First-principles data

CsTlMnCl₄ (space group P2₁/m, monoclinic); HSE06; calculated minimum direct band gap: 4.70 eV; calculated band gap with SOC: 4.26 eV
Mg₂PbBi₂ (space group P3̄m1, trigonal); HSE06; calculated minimum direct band gap: 0.66 eV; calculated band gap with SOC: 0.00 eV
BaZnPuO₅ (space group C2/c, monoclinic); r2SCAN; calculated minimum direct band gap: 0.90 eV; calculated band gap with SOC: 0.72 eV
La2PtO4 (space group I4/mmm); HSE06; calculated minimum direct band gap: 2.28 eV; calculated band gap with SOC: 0.62 eV; calculated SOC-corrected minimum direct gap: 2.34 eV
SbSe2 (space group C2/m); GW (G0W0 from r2SCAN); calculated minimum direct band gap: 1.44 eV; quasiparticle residue at the top of the valence band: 0.75; quasiparticle residue at the bottom of the conduction band: 0.78; calculated band gap with SOC: 1.29 eV; calculated SOC-corrected minimum direct gap: 1.34 eV
AcAg₅S₄ (space group P1̄, triclinic); r2SCAN; calculated minimum direct band gap: 1.25 eV; calculated band gap with SOC: 1.14 eV
C6H16Br4N2Pb (space group P21/c); HSE06; calculated minimum direct band gap: 3.31 eV; calculated band gap with SOC: 2.55 eV; calculated SOC-corrected minimum direct gap: 2.55 eV
Sr2FeCrO6 (space group P1); r2SCAN+U; calculated minimum direct band gap: 0.54 eV
Ga₂SiSe (space group I4̄2d, tetragonal); HSE06; calculated minimum direct band gap: 1.85 eV; calculated band gap with SOC: 1.66 eV
Cs2IrTe3O12 (space group C2/m); HSE06; calculated minimum direct band gap: 1.55 eV
SrZnF₄ (space group P2₁/c, monoclinic); r2SCAN; calculated minimum direct band gap: 5.23 eV
MnFe₂I₆Br₂ (space group P3̄, trigonal); HSE06; calculated minimum direct band gap: 2.13 eV; calculated band gap with SOC: 1.65 eV